compound; symmetry; system; functional; remark; result
a-InGaZnO4 at a low density of 5.53 g/cm³; -; "O atom (bonded to 3 In; 2.94 Å from the defect) at an O vacancy holding two H (charge 0; as two H on metals; the missing O was bonded to 3 In and 1 Ga; nearest metals Ga at 1.9 Å, In at 2.3 Å, In at 2.4 Å, In at 2.8 Å and In at 3.6 Å)"; LAK on r2SCAN geometries; "such values missed their lab check; a learned potential made the glass; includes a lasting rearrangement of the glass"; oxygen-17 quadrupolar coupling C_Q 5.11 MHz
monoclinic HfO2; -; Nb_Hf, spin state with total moment 0 μB for defect charge +1 and 1 μB for defect charge 0; DD-r2SCAN; "the host also self-traps holes; such values missed their lab check"; "vertical emission energy for recombination of a valence band hole with the defect in charge state 0 3.16 eV; vertical optical ionization energy, hole to the valence band, initial charge state +1 5.09 eV"
aqueous [Ge(H2PO4)(OH)3(H2O)] complex; -; "trigonal bipyramidal, singlet, ligand bound by 1 phosphoryl O, protonated at phosphoryl O ×2; ligand, in any protonation state: phosphate"; B3LYP-D4/C-PCM with 12 explicit outer waters; -; "⟨r(Ge–O_phosphoryl)⟩ 1.928 angstrom; ⟨r(Ge–O_OH)⟩ 1.787 angstrom; mean Ge–O(water) bond distance 2.010 angstrom; total number of HBs donated to the outer solvating waters 6; number of H-bonds accepted from outer-shell waters 3"
an isolated pair of neutral B and P atoms; -; lowest electronic state found, positive if the P end is positive; scalar-relativistic r2SCAN; -; "electric dipole moment at an internuclear distance of 0.3 Å -1.35 D; electric dipole moment at an internuclear distance of 0.35 Å -0.96 D; electric dipole moment at an internuclear distance of 0.4 Å -0.63 D; electric dipole moment at an internuclear distance of 0.45 Å -0.33 D; electric dipole moment at an internuclear distance of 0.5 Å -0.05 D; electric dipole moment at an internuclear distance of 0.6 Å 0.47 D"
a-In-Zn-O (cation ratio In:Zn = 1:5); -; "Zn atom (bonded to 4 O; 3.49 Å from the defect) at an O vacancy holding one H (charge -1; as H on metal; the missing O was bonded to 1 In and 3 Zn; nearest metals Zn at 1.8 Å, Zn at 2.2 Å, In at 2.3 Å, Zn at 2.5 Å and Zn at 3.1 Å)"; HSE06 on r2SCAN geometries; "such values missed their lab check; a learned potential made the glass; it may ionize in a larger cell; metals trap two of the electrons, and in HSE06 such forms are almost never as stable as charge +1"; C_Q(⁶⁷Zn) -20.7 MHz
MFM capacitor at 0 V (ferroelectric: tetragonal P4mm BaTiO3 (001), both electrodes: Al (001)); -; 17 cation planes thick, ending in BaO, fcc Al strained to fit the film, abrupt single-domain model, at the interface that the polarization points away from; r2SCAN+rVV10; "not checked against measurements; an electrode reconstructed"; "height of the first electrode layer above the film's outermost cations 2.81 angstrom; corrugation of the electrode plane nearest the film 1.01 angstrom; σ_Bader (electrode half next to the interface) 3.34 e/nm²; mean O Bader charge (outermost O sites of the film) -1.58 e; Δz_max of the film's O beyond its outermost cations 0.52 angstrom"
reaction Ru(chd)(CO)3* + O* → Ru(CO)3* + cyclo[CH(O)CH2CH2CHCHCH]* on Ru(0001) precovered with 7.5 O per nm²; -; 1.59 nm² cell, chd: 1,3-cyclohexadiene; r2SCAN+rVV10//rev-vdW-DF2; "the same calculation in rev-vdW-DF2 missed its lab check on clean surfaces' barriers; the barrier may be too high, as the path starts above the reactants' lowest state; only an estimate, as no saddle converged; the clean surface's cell may differ in width; the clean surface's value is doubtful"; ΔE_a,app (covered − clean), with gas-phase reference states 2.96 eV
gaseous Bi(SH); -; name: (sulfanyl)bismuth; CCSD(T)//ωB97X-D3(BJ); not checked against measurements; "ionization energy without geometry relaxation 7.71 eV; IP_ad 7.76 eV; EA_v 1.29 eV; adiabatic electron affinity EA_ad 1.41 eV; vertical detachment energy of the anion 1.39 eV"
amorphous In-Ga-Zn oxide (In:Ga:Zn = 2:3:1); -; "In atom (bonded to 6 O; 3.67 Å from the defect) at interstitial H (charge -1; as a hydroxyl; nearest metals Ga at 2.5 Å, In at 2.5 Å, Ga at 2.6 Å, Ga at 3.0 Å and Ga at 3.0 Å)"; r²SCAN; "not checked against measurements; a learned potential made the glass; it may ionize in a larger cell; metals trap two of the electrons, and in HSE06 such forms are almost never as stable as charge +1; without the cell's charged background, about 0.2 eV higher per unit of positive charge; with the core hole its sign may differ"; "initial-state In 1s binding energy relative to the average for indium in the defect-free film -0.18 eV; defect-induced initial-state shift in the In 1s binding energy of the same atom -0.01 eV"
gas-phase reaction CH3CH2OH → CH2OH + CH3; -; -; a collision-limit estimate on ωB97M-V//PBE0-D3(BJ) with Lindemann falloff; not checked against measurements; log10 of the upper limit to the rate constant in s⁻¹ at 300 °C in 100 Pa of N2 -14.8
BaAu5; P6/mmm; r2SCAN structure; PBEsol; -; v_F (Fermi-surface average) 7.72 ×10⁵ m/s
thermal ALD of TiSi2 on Si-terminated C54-TiSi2(111) from Ti(CH3CH(CH3)O)4, then Si2Cl6, then H2; -; doses: 10 Pa for 2 s then 100 Pa for 10 s then 100 Pa for 10 s, with 5 s purges; a mean-field microkinetic model on rev-vdW-DF2 (worse than guessing on published processes); "this model missed its lab check; the model has no sink for the precursor's carbon, so any that stays limits growth; saturation is unsure, as dense layers rebuild the surface; no growth of TiSi2, with solid SiC favoured; that may be false, as this functional puts deposition too far uphill"; "net Si GPC at 300 °C 0.00 atoms/nm²; net Ti GPC at 300 °C 0.00 atoms/nm²; net Si GPC at 400 °C 0.00 atoms/nm²; net Ti GPC at 400 °C 0.00 atoms/nm²"